{"compound": "InSr₅Ge₂", "space_group": "Fmmm", "system": "neutral indium vacancy defect, 32 atoms/cell", "method": "r2SCAN", "average outward displacement of the defect's nearest neighbors [Å]": 0.072, "largest atomic shift in the host crystal [Å]": 0.128}
{"compound": "BaAuSbTe3", "space_group": "P21/m", "system": "(010) surface, 6.7 Å film", "method": "r2SCAN", "surface energy per unit area [J m⁻²]": 0.3}